Calculated properties

optPBE-vdW predicts that Co6Zn2C (P4/mmm, tetragonal) has an average DOS within approximately ±0.4 eV of the Fermi level of 1.160 states/eV per atom, a spin polarisation near the Fermi level of -61.47 % and a largest local magnetic moment (spin contribution) of 1.501 μB.